Simulation summary

crystal; symmetry; case; functional; remark; substitution energy [eV]
AgNa2P; Cmcm; Pb_Na, 1/16 substitution; hybrid DFT (HSE06); doubtful: it includes the strain energy of another functional's geometry; 1.7
MgBaS2O8; R-3; Se_S, 1/8 substitution; SevenNet-l3i5 (machine-learned potential); -; 3.4
AlInZnZr; Pmmm; Pb_In, 1/8 substitution; hybrid DFT (HSE06); -; 0.9
cubic TiSrO3; Pm-3m; Bi_Sr, 1/8 substitution; DFT (PBEsol); -; 5.5
stannite ZnCu2GeS4; -; Si_Cu, 1/10 substitution; DFT (r2SCAN); -; 3.2
Rb2VCl4Br2; I4/mmm; Sr substituting for Rb, 1 in 8; DFT (PBEsol); -; -2.4
TiAl3-type InPd3; -; Hg_In, 1/8 substitution; r2SCAN+SOC; doubtful: it includes the strain energy of another functional's geometry; 1.1
Y3Sb2Se; P-3m1; S_Se, 1/4 substitution; DFT (r2SCAN); -; -0.2
wolframite-type TaScO4; -; Nb_Ta, 1/4 substitution; hybrid DFT (HSE06); doubtful: it includes the strain energy of another functional's geometry; 0.6
GaZnTi6; Pm-3; Al_Ga, 1/4 substitution; DFT (r2SCAN); -; 0.5
Ni4CoFeS8; I-4m2; Bi_S (next to 1 Co and 3 Ni), 1/16 substitution; r2SCAN+rVV10+SOC; doubtful: it includes the strain energy of another functional's geometry; 1.6
LiLa2AuO2Te2; P-4m2; N substituting for O (site 2 of 2), 1 in 8; r2SCAN+D3(BJ); -; 4.6